formula; symmetry; system; functional; remark; surface energy [J/m2]; experimental value
ZrWN2 (11-20); P-6m2; 7.3 Å thick layer; PBE; -; 0.9; -
ordered Nb0.5Ta0.5Mo (110); Fm-3m; 9.0 Å thick layer; PBE; -; 2.6; -
ordered Ta0.5Nb0.5Sb (010); Imm2; 7.4 Å thick layer; PBE; doubtful: it includes the strain energy of another functional's geometry; 1.6; -
B27 FeB (001); -; 5.9 Å thick layer; PET-OMat-S (machine-learned potential); -; 2.8; -
ordered Sc2In0.5Ga0.5 (11-20); P-6m2; 5.0 Å thick layer; MACE-MPA-0 (machine-learned potential); -; 1.0; -
GaAl2Sb3; Imm2; (100) surface, 4.4 Å film; PET-OMAD-S (machine-learned potential); -; 0.5; -
AuCu2 (11-20); P-3m1; 6.8 Å thick layer; LDA; -; 1.6; -
bcc Fe (001); Im-3m; 5.7 Å thick layer; PBE; -; 2.6; Fe (δ, Im-3m): mean surface energy 2.08 J/m² (at the melting point)
orthorhombic MgSiN2 (100); -; 10.6 Å thick layer; PBEsol; -; 2.0; -
Ta2C; R-3m; (11-20) surface, 7.7 Å film; r2SCAN+SOC; doubtful: it includes the strain energy of another functional's geometry; 3.6; -
ordered AlP0.5As0.5 (11-20); P3m1; 11.8 Å thick layer; MACE-MPA-0 (machine-learned potential); -; 0.6; -
Ti; Fm-3m; (001) surface, 4.1 Å film; PET-MAD-S 1.6 (machine-learned potential); -; 1.6; Ti (P63/mmc): mean surface energy 1.7 J/m²